Calculated properties

PBEsol run on Y₃ZnNiCuAl₃ in P6̄ finished: bulk modulus = 89 GPa
rVV10 run on Sn₂Ge₂S₃Te in Pm finished: bulk modulus = 28 GPa
PET-OMAD-S (machine-learned potential) run on rhombohedral lead zirconate in R3c finished: bulk modulus = 111 GPa [observed: PbZrO3 (orthorhombic (I), Pbam): bulk modulus 154 GPa (Birch-Murnaghan fit with K' fixed at 4, high-pressure X-ray diffraction)]
PBEsol run on AlInTeS5 in P1 finished: bulk modulus = 23 GPa